With HSE, we obtain for MgTi5 (P-6m2) (pressure: 10 GPa) a calculated band gap of 0.00 eV. With HSE, we obtain for Sn2GeSi (C2) (+1.2% uniaxial deformation along [100]) a calculated band gap of 0.36 eV. Calculations on Sr3S2Se (P-3m1) with GGA-PBEsol yield a calculated band gap of 2.10 eV. Calculations on Ta3AlC2 MAX phase (+1.5% uniaxial deformation along [0001]) with DFT-LDA yield a calculated band gap of 0.00 eV. With HSE, we obtain for NbCu (Cmcm) (lattice fixed to that of NbIr) a calculated band gap of 0.00 eV. With r²SCAN, we obtain for TiIr2Ga (I4/mmm) a calculated band gap of 0.00 eV. With DFT-LDA, we obtain for alpha-tin (Fd-3m) ((110) in-plane biaxial strain of -0.5%) a calculated band gap of 0.00 eV. Measurements on unstrained Sn (α, Fd-3m) find a band gap of 0.0 eV (300 K). With HSE, we obtain for SrGaN (P4/nmm) (-1% uniaxial strain along [100]) a calculated band gap of 0.00 eV. Calculations on A15 Nb3Os with WC yield a calculated band gap of 0.00 eV. In the lab, Nb3Os (Pm-3n) shows a band gap of 0 eV (A15, a metal, no gap). Calculations on Sc2IrCo (Fm-3m) with HISS yield a calculated band gap of 0.00 eV. Calculations on Ta2Nb3 (Fmmm) with GGA-PBEsol yield a calculated band gap of 0.00 eV. Calculations on SrCaCd2Sn2 (P3m1) (on the lattice of SrCaZn2Sn2) with GGA-PBEsol yield a calculated band gap of 0.00 eV. With HISS, we obtain for Y2Rh6BC (Fm-3m) a calculated band gap of 0.00 eV. Calculations on HfO2 (hafnium oxide) (C2/m) with GGA-PBEsol yield a calculated band gap of 4.88 eV. Measurements on HfO2 (amorphous) find a band gap of 5.7 eV (electron energy loss spectroscopy). Calculations on SrCu2SiSe4 (I-42m) (lattice fixed to that of CaCu2SiSe4) with HISS yield a calculated band gap of 2.90 eV. With optB88-vdW, we obtain for InAl3PAs3 (Pmm2) (-2% uniaxial deformation along [010]) a calculated band gap of 1.11 eV. With HSE, we obtain for Ba3GeN (Pm-3m) (lattice fixed to that of Ba3SnN) a calculated band gap of 0.00 eV. Calculations on Ir2InCd (P4/mmm) with r²SCAN yield a calculated band gap of 0.00 eV. Calculations on ZrPd2Au (I4/mmm) (pressure: 5 GPa) with HISS+SOC yield a calculated band gap of 0.00 eV. Calculations on KSbTe2 (R-3m) with GW (G0W0@r2SCAN) yield a calculated band gap of 1.32 eV. With RS-DDH, we obtain for CdHgS2 (I-42d) ((100) in-plane biaxial strain of +1%) a calculated band gap of 1.10 eV. With PBEsol0, we obtain for Mg3ZnO4 (P3m1) (+2% strain along [0001], no Poisson relaxation) a calculated band gap of 4.36 eV. Calculations on K2YBiSe4 (P2/m) with DD-PBE0 yield a calculated band gap of 2.70 eV. Calculations on CaMgHf2O6 (Imm2) with DD-PBE0 yield a calculated band gap of 6.16 eV.